Calculated properties

| compound | system | theory | remark | segregation energy from a substitutional site in bulk Cu (negative if bound) [eV] |
|---|---|---|---|---|
| Bi solute atom in the Σ9 (114)/[1-10] symmetric tilt GB of face-centred cubic Cu | on an Cu site in the boundary plane, one solute per 1.08 nm² | r2SCAN | this method missed its lab check | -0.20 |